Calculations on a thin (001)-oriented layer of ZrWSi (thickness ≈ 8 Å, indices referred to the ordered cell) with DFT (r2SCAN) yield an E_vac − EF of 4.15 eV.